- Hf0.5Zr0.5O2:(Y,H) in the polar Pca2₁ phase, 6.25% cation-site Y and 3.12% anion-site H, zero stress, single Hf15Zr15Y2O62H2 SQS cell, homogeneous polarization switching with polar and spacer layers interchanged: DFT-PBEsol (remark: not checked against measurements) energy offset of the reversed-polarization state from the starting state, without dopant migration 23.3 meV per formula unit, P_s = ΔP/2 along the c axis 51.4 μC cm⁻²
- Ca,Ta-codoped polar orthorhombic Hf0.5Zr0.5O2 (Pca2₁) with 3.12% Ca and 6.25% Ta on the cation sites, zero stress, single Zr15Hf14Ta2CaO64 SQS cell, homogeneous polarization switching with polar and spacer layers interchanged: r2SCAN+rVV10 (remark: not checked against measurements) energy offset of the reversed-polarization state from the starting state, without dopant migration 0.5 meV per formula unit, P_s = ΔP/2 along the c axis 54.0 μC cm⁻²